DFT results

compound  system  method  remark  ¹⁴N isotropic hyperfine coupling constant [MHz]  dipolar hyperfine coupling T of ¹⁴N (A∥ = A_iso + 2T) [MHz]
aluminum nitride  Au_Al, charge +2, spin 1, about C3v symmetry, nucleus: N with 3 Al at 1.89 to 1.92 Å and 1 Au at 2.09 Å, with the most spin, mean of 3 alike  r2SCAN on HSE06 geometries  in a test radical the isotropic part was over 25% off the all-electron value  11.4  7.80